Computed values

Formula	Space group	Method	Result
trigonal NaAl2GeAs	P3m1, #156	HSE06 hybrid DFT	calculated least direct gap 0.83 eV
monoclinic Li3Ta3OS2F12	Cc, #9	r2SCANh	calculated least direct gap 4.36 eV; calculated band gap with spin-orbit coupling 4.19 eV; density 4.09 g/cm³; energy above competing phases 54 meV/atom
TeO3	R-3c	r2SCAN meta-GGA	calculated least direct gap 1.98 eV
orthorhombic Al2Si2O7	Fdd2, #43	HSE06 hybrid DFT	calculated least direct gap 7.01 eV